LAK on r2SCAN geometries predicts that ZnO (space group P6_3mc) doped with 5.9×10²⁰ cm⁻³ of Ga replacing 1.39% of the Zn atoms (periodic array of neutral dopants, at the undoped r2SCAN lattice, no spin-orbit coupling) (remark: the same calculation in HSE06 missed its lab check) has a Fermi energy measured from the top of the valence band of 2.273 eV, a blue shift of the absorption edge of 0.899 eV, an electron Drude effective mass of 0.398 mₑ and an intraband plasma frequency of 1.43 eV.
HSE06 predicts that N_{i} in corundum (aluminum oxide) (remark: a lower state may be missing; this method missed its lab check on levels) has a luminescence band width at room temperature for capture of an electron by the defect with charge 0 of 1.02 eV.